Calculated properties

Compound & Symmetry & System & Theory & Remark & γ$_{surf}$ [J/m^2] \\
\hline
HfO2 & P42/nmc & (100) surface, 5.4 Å film & rev-vdW-DF2 & doubtful: it includes the strain energy of another functional's geometry & 2.25 \\
W2Mo & Fmmm & (001) surface, 20.0 Å film & PBEsol & - & 3.49 \\
TaRu(11$\bar{2}$0) surface & R$\bar{3}$m & slab thickness = 5.8 Å & MACE-MPA-0 (machine-learned potential) & - & 2.26 \\
Ga$_2$AlAs$_2$Sb(010) surface & Cm & slab thickness = 6.3 Å & PBE & - & 0.58 \\
VWN2 & Imm2 & (100) surface, 4.2 Å film & r²SCAN & doubtful: it includes the strain energy of another functional's geometry & 3.10 \\
w-aluminum nitride(11$\bar{2}$0) surface & - & slab thickness = 4.7 Å & PBE & - & 2.31 \\
WC-type niobium nitride(11$\bar{2}$0) surface & - & slab thickness = 7.3 Å & PBE & doubtful: it includes the strain energy of another functional's geometry & 3.04 \\
TaNbC(11$\bar{2}$0) surface & P3m1 & slab thickness = 4.7 Å & PET-OMat-S (machine-learned potential) & - & 3.05 \\
ZrGeSb(100) surface & P4/nmm & slab thickness = 5.7 Å & SevenNet-0 (machine-learned potential) & - & 1.06 \\
PtNiGeSi(100) surface & Pmn2$_1$ & slab thickness = 3.5 Å & PBEsol & - & 1.37 \\
MnP-type NiSi & Pnma & (001) surface, 11.0 Å film & PET-OMAD-S (machine-learned potential) & - & 1.98 \\
rock-salt InN & Fm-3m & (001) surface, 4.6 Å film & CHGNet 0.3.0 (machine-learned potential) & - & 0.30 \\
orthorhombic nickel germanide(001) surface & Pnma & slab thickness = 5.7 Å & LDA & doubtful: it includes the strain energy of another functional's geometry & 1.67 \\
AlBN$_2$(010) surface & Cm & slab thickness = 6.8 Å & PET-OMat-S (machine-learned potential) & - & 1.46 \\
Se$_2$SiO$_6$(010) surface & P2$_1$/c & slab thickness = 6.5 Å & LDA & - & 1.18 \\
TiTaSi2 & Immm & (010) surface, 6.8 Å film & MACE-MPA-0 (machine-learned potential) & - & 1.28 \\